- 4H-SiC [P63mc], interstitial F next to interstitial O, 4H polytype, charge 0, spin 1/2, about Cs symmetry, nucleus: C with 1 O at 1.40 Å and 3 Si at 1.84 to 2.22 Å, with the most spin: DD-PBE0 on HSE06 geometries (remark: this charge is never the stable one) carbon-13 contact hyperfine coupling 101 MHz, anisotropic ¹³C HFC A_aniso (A∥ = A_iso + 2A_aniso) 63.7 MHz, ∫(ρ↑ − ρ↓) dV over the atom's Voronoi cell 0.602 electrons
- cubic diamond (carbon), oxygen-vacancy pair (O_C–V_C), charge 0, spin 1, about C3v symmetry, nucleus: C with 4 C at 1.53 to 1.55 Å, 2.44 Å from the atom with the most spin, mean of 3 alike: DD-PBE0 on HSE06 geometries carbon-13 contact hyperfine coupling 13.3 MHz, anisotropic ¹³C HFC A_aniso (A∥ = A_iso + 2A_aniso) 1.81 MHz, ∫(ρ↑ − ρ↓) dV over the atom's Voronoi cell 0.027 electrons